First-principles data

HSE06 run on B2NP (R3m), (11-20) surface, 5.8 Å film finished: electron affinity = 3.85 eV